Simulation summary

tavorite LiFe(SO4)F, start: r²SCAN | DFT (r2SCAN) | band gap of the r2SCAN run from which G0W0 starts: 1.18 eV